First-principles data

DFT (r2SCAN) predicts that TiIrPt2 in P4/mmm has a volume of 14.7 Å³ per atom.

rVV10+SOC predicts that UNI in P4/nmm (remark: doubtful) has a density of states within about 0.2 eV of the Fermi level of 0.980 states/eV per atom.

r²SCAN+D3(BJ) gives AsSeBr in P6_3mc an energy of formation of -0.38 eV per atom.

DFT (r2SCAN) predicts that CuAgB2S2Se2 in C2 (remark: without LO-TO splitting) has a top optical phonon of 641 cm⁻¹.

PET-OMAD-S (machine-learned potential) gives Cd3MgS2Te2 in R3m an elastic constant C44 of 10.81 GPa, a Poisson's ratio (Hill average) of 0.364, a longitudinal speed of sound in a polycrystal of 3.638 km/s, a transverse speed of sound in a polycrystal of 1.681 km/s and an elastic Debye temperature of 183.9 K.

DFT-PBEsol predicts that CdAgCl3 in P-31m has a static permittivity of 7.6.

SevenNet-l3i5 (machine-learned potential) predicts that BaTaNO2 in P4mm (remark: without LO-TO splitting) has a top optical phonon of 664 cm⁻¹.

DFT (LDA) gives MgGeN2 in R3m (remark: doubtful: the gap is so narrow that the bands may be inverted) a hole mass (harmonic mean over directions) of 0.331 m_e.